DFT results

rutile SnO2, vanadium-on-Sn substitution, charge 0, spin 1/2, about D2h symmetry, nucleus: Sn with 6 O at 2.05 to 2.08 Å, 3.17 Å from the atom with the most spin, mean of 2 alike by r2SCAN on HSE06 geometries (remark: the isotropic part lacks core polarization) → isotropic ¹¹⁹Sn hyperfine coupling constant A_iso -710 MHz, axial component b of the tin-119 hyperfine tensor (A∥ = A_iso + 2b) -7.29 MHz